Simulation summary

amorphous Si51Al38Y11 oxynitride with 41% N / r2SCAN with HSE06's shift (remark: a learned potential made the glass) / theoretical optical band gap (Tauc) 4.99 eV / refractive index (633 nm) 1.833
Si₂₃B₁₂.₈Al₁.₉O₅₁.₁N₁₁.₂ glass / r2SCAN+rVV10 (remark: a learned potential made the glass) / mass density 2.198 g cm⁻³ / E-modulus 65.7 GPa / ⟨CN_cation⟩ 3.60 / mean bond length 1.580 Å / formation energy per atom (E_form) -2.43 eV per atom
Si₂₃.₄Al₆.₅Ge₄.₅O₆₅.₆ glass / r2SCAN (remark: a learned potential made the glass) / static relative permittivity ε_r 4.30
Hf₃₂.₁Si₃.₂O₅₃.₁N₁₁.₇ glass / r2SCAN with HSE06's shift (remark: a learned potential made the glass) / theoretical optical band gap (Tauc) 4.06 eV / refractive index (633 nm) 2.178
amorphous Zr54Ta34Sc12 oxide / r2SCAN with HSE06's shift (remark: a learned potential made the glass) / theoretical optical band gap (Tauc) 4.95 eV / refractive index (633 nm) 2.146
Si₃₁.₇Ti₃.₃Y₁.₈O₄₃.₅N₁₉.₆ glass / r2SCAN (remark: a learned potential made the glass) / formation energy per atom (ΔE_f) -2.307 eV per atom
Si₂₄Al₁₄.₁O₄₇N₁₄.₈ glass / r2SCAN (remark: a learned potential made the glass) / static relative permittivity ε_r 6.13
germanium-antimony-sulfur glass (16 at.% Ge, 9 at.% Sb and 75 at.% S) / r2SCAN+rVV10 (remark: a learned potential made the glass) / mass density 2.794 g cm⁻³ / E-modulus 12.9 GPa / average coordination number 2.43 / mean bond length 2.254 Å / formation energy per atom (E_form) -0.154 eV per atom